[HSEsol] Al1 Ga1 Hg1 Se1 Te3 (P1, #1) (remark: without LO-TO splitting): highest Γ-point phonon frequency = 354 cm⁻¹
[DFT-PBEsol] Ag1 Hf1 In1 Zn1 (P4mm, #99) (remark: without LO-TO splitting): highest Γ-point phonon frequency = 183 cm⁻¹
[DFT (r2SCAN)] Nb4Au (C2/m) (remark: without LO-TO splitting): highest Γ-point phonon frequency = 214 cm⁻¹
[hybrid DFT (HSE06)] Ru3 Ti1 (P63/mmc, #194) (remark: without LO-TO splitting): highest Γ-point phonon frequency = 244 cm⁻¹
[DFT-PBEsol] NbIrZn (P-62m) (remark: without LO-TO splitting): highest Γ-point phonon frequency = 253 cm⁻¹
[DFT (r2SCAN)] CdYAsSe (R3m) (remark: without LO-TO splitting): highest Γ-point phonon frequency = 220 cm⁻¹
[DFT-PBEsol] C2 S1 Si1 V4 (P-6m2, #187) (remark: without LO-TO splitting): highest Γ-point phonon frequency = 682 cm⁻¹
[PET-OMat-S (machine-learned potential)] Ir1 Na1 Te2 (P63/mmc, #194), +1.5% equibiaxial strain in (0001), other strain components zero (remark: without LO-TO splitting): highest Γ-point phonon frequency = 167 cm⁻¹
[MACE-MPA-0 (machine-learned potential)] YCoAl5 (P4/mmm), +3% uniaxial strain along [100], other dimensions held (remark: without LO-TO splitting): highest Γ-point phonon frequency = 363 cm⁻¹
[SOGGA11] Al2 Cu1 Pt1 (P-6m2, #187) (remark: without LO-TO splitting): highest Γ-point phonon frequency = 330 cm⁻¹
[DFT-PBEsol] Cd1 Hg2 Te5 Zn2 (R3m, #160), keeping the MgHg2Zn2Te5 lattice (remark: without LO-TO splitting): highest Γ-point phonon frequency = 187 cm⁻¹
[PET-MAD-S 1.6 (machine-learned potential)] Ga2 Pd1 Ru1 (P4/mmm, #123) (remark: without LO-TO splitting): highest Γ-point phonon frequency = 242 cm⁻¹
[DFT-PBEsol] Ir1 O4 Rb4 (C2/m, #12) (remark: without LO-TO splitting): highest Γ-point phonon frequency = 695 cm⁻¹
[DFT (r2SCAN)] Si3 Sn1 (Pmn21, #31) (remark: without LO-TO splitting): highest Γ-point phonon frequency = 486 cm⁻¹
[LC-ωPBE] In2 N5 Sc3 (C2/m, #12), keeping the Y2Sc3N5 lattice (remark: without LO-TO splitting): highest Γ-point phonon frequency = 589 cm⁻¹
[DFT-PBEsol] In2AlN2As (P3m1) (remark: without LO-TO splitting): highest Γ-point phonon frequency = 701 cm⁻¹
[DFT (r2SCAN)] Ir2 Pb1 Sc1 (Fm-3m, #225) (remark: without LO-TO splitting): highest Γ-point phonon frequency = 223 cm⁻¹
[rVV10] Br1 Cl2 La1 (R-3m, #166) (remark: without LO-TO splitting): highest Γ-point phonon frequency = 257 cm⁻¹
[hybrid DFT (HSE06)] Mg1 Ni3 S4 (P-43m, #215), keeping the MnNi3S4 lattice (remark: without LO-TO splitting): highest Γ-point phonon frequency = 461 cm⁻¹
[DFT-PBEsol] Al1 Ga1 In2 S4 (Cm, #8), +1% equibiaxial strain in (010), other strain components zero (remark: without LO-TO splitting): highest Γ-point phonon frequency = 456 cm⁻¹
[DFT-PBEsol] Mg1 O1 Sc3 (Pmmm, #47) (remark: without LO-TO splitting): highest Γ-point phonon frequency = 461 cm⁻¹
[hybrid DFT (HSE06)] YCoAl2 (Cmcm), +1.5% uniaxial strain along [100] (remark: without LO-TO splitting): highest Γ-point phonon frequency = 343 cm⁻¹
[PET-MAD-S 1.6 (machine-learned potential)] Al1 As3 Ga3 Sb1 (Amm2, #38) (remark: without LO-TO splitting): highest Γ-point phonon frequency = 336 cm⁻¹
[PET-OMat-S+D3(BJ) (machine-learned potential)] Ga3 In1 Se2 Te2 (R3m, #160), biaxially strained by -1% in the (0001) plane (remark: without LO-TO splitting): highest Γ-point phonon frequency = 283 cm⁻¹